- abstraction Zn(C2H5)2(g) + O(g) → Zn(C2H4)(C2H5)(g) + OH(g): ωB97X-D3(BJ) entropy of activation at 298 K and 1 bar relative to the separated reactants on the triplet path -115.3 J/(mol K), ΔZPVE from separated reactants to the transition state on the triplet PES -17.6 kJ/mol
- hexagonal Pd2 Si1 [P-62m, no. 189], Fe2P-type, uniaxial tension along [0001], other stress components relaxed: r2SCAN (remark: past the first instability in r2SCAN) transverse strain ε⊥ orthogonal to [2-1-10] and the load under an applied tensile strain of 12.5% -4.0 %, transverse strain ε⊥ orthogonal to [2-1-10] and the load under an applied tensile strain of 15% -4.6 %, transverse strain ε⊥ orthogonal to [2-1-10] and the load under an applied tensile strain of 17.5% -5.1 %, transverse strain ε⊥ orthogonal to [2-1-10] and the load under an applied tensile strain of 20% -5.6 %, transverse strain ε⊥ orthogonal to [2-1-10] and the load under an applied tensile strain of 22.5% -6.0 %, transverse strain ε⊥ orthogonal to [2-1-10] and the load under an applied tensile strain of 25% -6.4 %
- tetragonal ordered Ga0.5Al0.5Sb [P-4m2, no. 115], Te dopant on a Sb site, atomically ordered alloy: HSE06 (remark: this method missed its lab check) max. stable charge state q 1 e, lowest thermodynamically stable charge state 0.00 e
- monoclinic HfO2 [P21/c], interstitial Ag, charge +2, spin 1/2, about Ci symmetry, nucleus: Ag with 4 O at 2.07 Å and 2 Hf at 2.59 Å, part of the defect and with the most spin: r²SCAN on HSE06 geometries net unpaired spin inside the atomic Voronoi polyhedron 0.379 electrons
- Mg at the coherently matched interface of an h-BN bilayer with Cu(111), areal solute density 1/0.66 nm⁻², commensurate 1:1 surface cells, θ = 0°, ε(BN) = 0.7%, 0.7%: r²SCAN+rVV10 (remark: not checked against measurements; an idealized interface, with no sites tried inside the BN) free-surface segregation energy of a solute from a substitutional site in bulk Cu to the Cu fracture surface (negative if bound) -0.69 eV
- gas-phase dissociative ionization e⁻ + WCl5(OtBu) → WCl4(OtBu) + Cl⁺ + 2 e⁻: r²SCAN-D4//ωB97X-D3(BJ) (remark: not checked against measurements) Eth (thermochemical, 0 K) 15.67 eV
- amorphous SiO2 with 2.1 OSiMe3 and 2.1 OH per nm², O atom (bonded to C and Si of the surface) of reacted atomic O (turned into CH3O (with CH3 from the slab, on Si)), coverage 0.69 per nm²: PBEsol ΔSCF on r²SCAN+rVV10 geometries (remark: its lab check passed, but had no case like this; one small patch, and a learned potential made the glass; the surface is metastable, as it has a lower form; other products may be lower) O 1s BE (vs. E_vac of the adsorbate-free surface, one-point calibration to experiment) 537.02 eV, ΔBE(O 1s) vs. the substrate peak -0.52 eV
- cubic Sc2O3 [Ia-3, no. 206], F dopant on an O site adjacent to an interstitial H atom, charge -1, C1 symmetry, local vibrational mode: the 3rd highest of 3: PBEsol at r²SCAN's lattice harmonic wavenumber for a supercell of 80 lattice sites with single-k-point sampling 899 1/cm
- rock salt-type AlN:Mg,Hf (12.5% Mg, 12.5% Hf, relative to all cations), zero pressure, one Al36Mg6Hf6N48 SQS: r2SCAN (remark: the same calculation in r2SCAN+rVV10 missed its lab check) energy referenced to the wurtzite polymorph 184.5 meV per formula unit
- zirconium substituting for aluminum near the interface of amorphous ZrO2 on amorphous Al2O3, 1.0 Å from interface 1 in a-Al2O3, coordinated by 5 O: HSE06 (remark: one site in one model; a metastable level; the glass itself may hold the carrier; not converged with the cell's size; this method missed its lab check) (0/-1) charge transition level above the a-ZrO2 VBM 4.45 eV, E_CBM(a-ZrO2) − ε(0/-1) 0.61 eV, (0/-1) charge transition level above the a-Al2O3 VBM 4.47 eV, E_CBM(a-Al2O3) − ε(0/-1) 0.97 eV
- Si4O5N2/Si(001), Si atom (bonded to 2 N at 1.84 to 1.85 Å and 2 Si at 2.35 to 2.54 Å; 1.5 Å from the defect's centre; 1.4 Å into the amorphous Si4O5N2 from the interface) at an N vacancy (charge +1; 1.6 Å into the amorphous Si4O5N2 from the interface) in a stack: r²SCAN ΔSCF on HSE06 geometries (remark: atoms' shifts narrowly missed their lab check; one small model of the interface; the frozen core made Si's shifts 12% too large in test molecules; includes this model's interface dipole) Si 2p CLS vs. the average BE inside defect-free Si 2.55 eV
- orthorhombic Mo1 N1 [Pnma, no. 62], Hf dopant on a Mo site, rich limits from the elemental reference phases or the onset of spontaneous vacancy formation, neglecting secondary compound phases: PBEsol on r²SCAN geometries (remark: not checked against measurements; the perfect host can distort, which makes this less sure) heat of solution of bulk hafnium at the Mo-rich limit -2.02 eV, heat of solution of bulk hafnium at the N-rich limit -3.09 eV
- CF2C(O)O* dissociation into CF2* and CO2* on Rh(100): rev-vdW-DF2 (remark: this method missed its lab check) intrinsic activation energy of the surface step, from the adsorbed reactant 0.87 eV
- layered hexagonal phase of Zn0.67Mg0.33O with hafnium on 4.17% of the cation sites and a compensating cation-vacancy concentration of 4.17% of those sites, constrained to stay flat, zero pressure, one Zn28Mg16Hf2O48 SQS: LDA (remark: not checked against measurements) energy referenced to the wurtzite polymorph 17.8 meV per formula unit
- SiH2Cl2* → SiHCl2* + H* on Br-precovered, Si-terminated Mo3Si(110) (7.4 Br/nm²), periodic surface cell of 1.35 square nanometres: r²SCAN+rVV10//rev-vdW-DF2 (remark: the same calculation in rev-vdW-DF2 missed its lab check on clean surfaces' barriers; an adsorbed state may be short-lived; the saddle has no imaginary mode on a rigid slab; the layer rearranges into a higher form than its reference, and a lower one may exist) reverse activation barrier from the separately adsorbed products 0.17 eV
- the gas-phase dissociation TaCl2(OH)⁻ (rearranged) → TaCl2⁻ + OH: ωB97M-V//ωB97X-D3(BJ) (remark: not checked against measurements; a ground state's spin is unsure) dissociation energy at 0 K 4.74 eV